According to r2SCAN, against HSE06's band edges, a substitutional manganese impurity at the zirconium site (Mn$_{\mathrm{Zr}}$) in orthorhombic Pb$_3$ZrTi$_2$O$_9$ (space group Pmm2) has a donor ionization energy ΔE$_D$ from the conduction band edge of 3.15 eV, an acceptor ionization energy of 1.72 eV, a depth of the deepest CTL from the closest band edge of 1.67 eV, a photon energy ħω_max at the maximum of the defect emission band of 0.61 eV and a classical capture barrier of 0.08 eV.